DFT results

formula, space group, case, method, remark, result, experiment
wurtzite MgTe, -, "neutral Li in an interstitial position, 36 atoms/cell", SCAN, -, computed widest gap near the Fermi level 2.136 eV; computed gap between filled and empty levels 0.067 eV, "undoped MgTe (β, wurtzite, P63mc): band gap = 3.49 eV (direct)"
ScTaO4(110), "I4_1md, no. 109", 7.1 Å thick, PBEsol, -, ionization potential 7.67 eV, -
AgBiAsCl, "R3m, no. 160", -, LDA, -, volume 23.3 Å³ per atom, -
BaBe3O4, "P-62c, no. 190", "neutral vacant Be site (3-fold site), 64 atoms/cell", PBE0@PBE, -, computed widest gap near the Fermi level 4.204 eV; computed gap between filled and empty levels 2.193 eV; net spin moment of the cell 2 μB; largest spin moment on one atom 0.294 μB, -
BiSbSeTe2, "R3m, no. 160", "2D sheet, number of layers: 1", PBE+D3, doubtful, ionization potential 5.08 eV, -
RuWO5, "Amm2, no. 38", biaxially strained by +0.75% in the ordered crystal's own (100) plane, PBE, "doubtful: the average over energy may be far from the value at the Fermi level itself, and can even change the other way", density of states within about 0.4 eV of the Fermi level 0.253 states/eV per atom, -
ordered Sn0.125Ge0.625Si0.25, "P3m1, no. 156", "neutral vacant Ge site (next to 4 Si), 32 atoms/cell", PBEsol, -, density of states within about 0.4 eV of the Fermi level 0.196 states/eV per atom, -
Rb2CaHfSe4, C2/m, -, LDA, -, mean electron effective mass 0.46 electron masses, -
Fe2Ni, P-3m1, -, PBE, -, lattice constant a 4.039 Å; lattice constant c 2.472 Å; density 8.100 g/cm³; mean distance to the nearest neighbour 2.463 Å; shortest distance between two atoms 2.459 Å, -
Sc4AlInN6, "Cmmm, no. 65", -, LDA (VWN), -, computed band gap 0.36 eV, -
Hf2ZrTiSi4, "Pm, no. 6", "Si-site Bi (site 1 of 4), on 1 of 16 sublattice sites", r2SCAN, doubtful: it includes the strain energy of another functional's geometry, substitution energy 3.48 eV, -
Ta2TiVO8, "Cm, no. 8", -, LDA, -, net magnetic moment 0.20 μB per atom, -
α-B2O3, "P3_121, no. 152", "neutral vacant O site (site 1 of 2), 45 atoms/cell", HSE06@PBE, -, computed widest gap near the Fermi level 6.234 eV; computed gap between filled and empty levels 6.234 eV, "undoped B2O3 (α, hexagonal, P3121): band gap = 9.0 eV"
ZrMoSe2Te2, "Pm, no. 6", -, r2SCAN, -, density of states within about 0.2 eV of the Fermi level 0.537 states/eV per atom, -
PtNiTe2, "R3m, no. 160", "neutral vacant Te site (next to 3 Ni), 28-atom supercell at +1.5% (0001) epitaxial strain", rev-vdW-DF2, -, density of states within about 0.4 eV of the Fermi level 0.544 states/eV per atom, -
tolbachite (CuCl2), "C2/m, no. 12", "2D sheet, 2-layer-thick film", PBE+D3(BJ), -, net magnetic moment 0.33 μB per atom, -
Si3Ge2Sn(11-20), "P3m1, no. 156", 4.0 Å film with H-terminated surfaces, PBE, -, ionization potential 4.98 eV, -
CaH4CdO4, P2/m, "sheet, 1 layer", HSE06@PBE, -, computed band gap 4.44 eV, -
CuPt-ordered InSb0.5As0.5(11-20), -, 6.8 Å thick, PBE, -, ionization potential 4.75 eV, -
PbSnSeTe(11-20), "R3m, no. 160", 8.9 Å thick, PBE0@PBE, -, computed smallest direct gap 1.963 eV, -
zinc blende InAs, "F-43m, no. 216", "neutral vacant As site, 32 atoms/cell", HSE06+D4, -, computed widest gap near the Fermi level 0.764 eV; computed gap between filled and empty levels 0.000 eV; largest spin moment on one atom 0.048 μB, undoped InAs (F-43m): band gap = 0.35 eV (bulk)
ScHgGaO4, "R3m, no. 160", -, PBEsol, doubtful, hole mass (harmonic mean over directions) 1.434 m_e, -
Mg2SnGeO6, "R3, no. 146", "neutral Sn interstitial, 40-atom cell, μ_i = μ_i(pure element)", vdW-DF2, doubtful: it includes the strain energy of another functional's geometry, formation energy 9.13 eV, -
Heusler Co2MnSi, Fm-3m, "(110) surface, 3.9 Å film", PBEsol, -, work function 4.73 eV, -